Simulation summary

Crystal  Space group  Functional  Isotropic Migdal–Eliashberg critical temperature [K]  experiment
CaZn2Al2  I4/mmm  isotropic Eliashberg theory in PBEsol  0.0  -
Li-Al compound Li$_{2}$Al  #63  isotropic Eliashberg theory in PBEsol  0.0  -
Lu3ScBi4  Pm-3m  isotropic Eliashberg theory in PBEsol  0.0  -
YTe3  Cmcm  isotropic Eliashberg theory in PBEsol  0.1  -
YCH  #12  isotropic Eliashberg theory in r2SCAN  1.6  -
Ti2MoHg  Fm-3m  isotropic Eliashberg theory in PBEsol  0.1  -
Li-Ti-Zn-Al compound LiTi$_{2}$Zn$_{2}$Al  #123  isotropic Eliashberg theory in PBEsol  0.0  -
rock-salt columbium carbide  -  isotropic Eliashberg theory in PBEsol  11.3  superconducting temperature = 10.3 K
Ba-Pd-Cd compound BaPdCd  #194  isotropic Eliashberg theory in PBEsol  0.0  -
NbBeSi (niobium beryllium silicide)  #194  isotropic Eliashberg theory in PBEsol  0.4  -
Li-Au-Sn compound Li$_{2}$Au$_{3}$Sn  #164  isotropic Eliashberg theory in PBEsol  0.8  -
LaOs$_{2}$Al$_{2}$B (lanthanum osmium aluminum boride)  #123  isotropic Eliashberg theory in PBEsol  0.0  -
SrPtN (strontium platinum nitride)  #131  isotropic Eliashberg theory in PBEsol  0.0  -
Nb-Be compound Nb$_{2}$Be$_{3}$  #43  isotropic Eliashberg theory in PBEsol  2.2  -
Lu$_{2}$TaMoC$_{4}$ (lutetium tantalum molybdenum carbide)  #166  isotropic Eliashberg theory in PBEsol  12.2  -
Sr-Au-Bi compound SrAuBi  #186  isotropic Eliashberg theory in PBEsol  0.0  -